Crystal  Case  Functional  Remark  Result
substitutional Mg on an Ga site near the amorphous HfO2/amorphous InGa3Zn2O8 interface  site in the amorphous InGa3Zn2O8 film, 0.5 Å off interface 2, CN = 4 (O)  TASK  one site in one model; involves a charge at which the stack's own anions bond to each other; the same calculation in HSE06 missed its lab check  thermodynamic transition level ε(+1/-1) relative to the valence band maximum of amorphous InGa3Zn2O8 0.37 eV
Ga on Al's site near the interface of amorphous Al2O3 on amorphous InGa3Zn2O8  2.0 Å into the amorphous Al2O3 from interface 2, at a site bonded to 4 O  TASK  one site in one model; one charge is only metastable; the glass itself may hold the carrier; the same calculation in HSE06 missed its lab check  thermodynamic transition level ε(+1/0) relative to the valence band maximum of amorphous InGa3Zn2O8 -0.21 eV